HSE06 gives Sb substituting for Ta in a sheet of TaSe2 (1 in 12) (remark: doubtful) an E_vac − E_F of 5.69 eV. LDA predicts that the (11-20) surface of LaYSeS (space group R3m, #160) (slab thickness = 16.1 Å) has an E_vac − E_F of 2.90 eV. PBEsol gives the (001) surface of HfCrAl4 (space group Pmma, #51) (slab thickness = 13.1 Å) an E_vac − E_F of 4.26 eV. r2SCAN gives the (0001) surface of Mn3Ni (space group P63/mmc) (3.9 Å film) an E_vac − E_F of 5.15 eV. r2SCAN predicts that a slab cut parallel to the (100) plane of Ta4Rh5 (film thickness ~8 Å, {110}-oriented with respect to the parent cubic axes, Cu in place of the outermost Rh) has an E_vac − E_F of 4.29 eV. rMS-RPBEl predicts that a two-dimensional (2D) nanosheet of Zr2TiTe6 (space group C2/m, #12) (1 monolayer) has an E_vac − E_F of 4.77 eV. r2SCAN predicts that the (001) surface of YZrGe (space group I4/mmm, #139) (slab thickness = 7.9 Å) has an E_vac − E_F of 2.73 eV. rVV10 gives the (100) surface of TiRhCu2 (space group I4/mmm, #139) (slab thickness = 3.6 Å) an E_vac − E_F of 4.42 eV. r2SCAN predicts that the (100) surface of Zn2ZrGe2 (space group Cmcm, #63) (slab thickness = 7.6 Å) has an E_vac − E_F of 4.58 eV. r2SCAN gives the (001) surface of MnAu8Cu2 (space group C2/m, #12) (slab thickness = 12.1 Å) an E_vac − E_F of 4.64 eV. r2SCAN gives a slab cut parallel to the (100) plane of Nb4SiBi2 (~10 Å thick, indexed on the ordered crystal's axes) an E_vac − E_F of 4.25 eV. r²SCAN+D3(BJ) predicts that a two-dimensional (2D) nanosheet of cuprous telluride (space group Cmcm, #63) (1 monolayer) has an E_vac − E_F of 4.31 eV. r²SCAN+D3(BJ) predicts that a two-dimensional (2D) nanosheet of TaSSe (space group R3m, #160) (1 monolayer) (remark: doubtful) has an E_vac − E_F of 5.85 eV. PBEsol gives a slab cut parallel to the (10-10) plane of Y3NiIn5 (~13 Å thick, indexed on the ordered crystal's axes, outermost In replaced by Cd) an E_vac − E_F of 3.44 eV. r²SCAN+rVV10 gives the (110) surface of LiNi2Si (space group Fm-3m, #225) (slab thickness = 5.8 Å) an E_vac − E_F of 4.05 eV. rev-vdW-DF2 gives a slab cut parallel to the (100) plane of Ba3Al2Sn2 (around 11 angstroms thick, outermost aluminum swapped out for gallium) an E_vac − E_F of 3.17 eV. PBEsol gives the (110) surface of NbW2Mo4 (space group I4mm) (11.1 Å film) an E_vac − E_F of 4.61 eV. r2SCAN predicts that the (001) surface of TiNiAl2 (space group Cmcm, #63) (slab thickness = 15.6 Å) has an E_vac − E_F of 4.06 eV. PBEsol predicts that the (11-20) surface of LiSrZnF6 (space group P312, #149) (slab thickness = 5.1 Å) has an E_vac − E_F of 8.54 eV. PBEsol predicts that the (010) surface of ScAu5 (space group C2/m, #12) (slab thickness = 6.1 Å) has an E_vac − E_F of 4.65 eV. r2SCAN gives a slab cut parallel to the (101) plane of Sr2Ag (around 10 angstroms thick, outermost strontium swapped out for indium) an E_vac − E_F of 3.24 eV. PBEsol predicts that the (010) surface of Ti3TaW4 (space group Cmm2, #35) (slab thickness = 9.0 Å) has an E_vac − E_F of 4.81 eV. PBEsol gives the (10-10) surface of BaY2S3 (space group P-3m1) (10.3 Å film) an E_vac − E_F of 3.63 eV. LDA predicts that the (110) surface of Ba3Pd2Zn4 (space group C2/m, #12) (slab thickness = 8.3 Å) has an E_vac − E_F of 2.42 eV. HSE06 gives the (101) surface of V5GaGe2 (space group I4/mcm) (8.5 Å film) an E_vac − E_F of 4.33 eV. HSEsol gives a (100) film of CaSn4Se6 (about 9 Å thick (on the ordered crystal's own axes), with Te for the outermost Se) an E_vac − E_F of 5.06 eV. r2SCAN gives the (100) surface of Mg5In (space group Amm2, #38) (slab thickness = 9.7 Å) an E_vac − E_F of 3.57 eV. r2SCAN gives the (110) surface of TiRh2Al3 (space group P4/mmm, #123) (slab thickness = 6.2 Å) an E_vac − E_F of 4.50 eV. mBEEF predicts that the (100) surface of Zr2Ag3 (space group P4/nmm, #129) (slab thickness = 3.5 Å) has an E_vac − E_F of 3.74 eV. HSE06 predicts that the (100) surface of K2NaCdF6 (space group I4/m, #87) (slab thickness = 9.0 Å) has an E_vac − E_F of 8.71 eV. PBEsol predicts that the (010) surface of BaPtBi3 (space group Pmn2_1, #31) (slab thickness = 19.6 Å) has an E_vac − E_F of 3.24 eV. MGGAC predicts that the (110) surface of Heusler TaNi2Al (slab thickness = 12.6 Å) has an E_vac − E_F of 4.57 eV.